Calculated properties

1. Pt substituted at the Ni position in non-crystalline Ni$_{55}$W$_{45}$, sample mean, one value per site: PBEsol on r2SCAN geometries (remark: the same calculation in r2SCAN missed its lab check; a learned potential made the glass; only 1 site gave a value; sites were chosen for an easy hop of the host's atom) activation energy of the vacancy hop relative to Ni's own (barrier difference less binding) 0.23 eV